First-principles data

interstitial O at the (9 -5 -4 -3)/(-3 8 -5 -7) asymmetric grain boundary (77°) of hcp Ru, ML-potential energy ranking 1 of 116 (1 = lowest energy), solute loading 1.09 atoms per nm² / r2SCAN / shortest O-Ru distance: 2.04 Å / Bader charge of the O solute: -0.99 e / Voronoi volume of the O solute: 13.0 Å³
single Sn adatom on a free-standing pristine 1T-SnS2 monolayer / HSE06+rVV10 on r²SCAN+rVV10 geometries (remark: not checked against measurements; may not be converged; the highest hop lies on one face, not in the crossing) / barrier to pass through the sheet from where it lands: 1.81 eV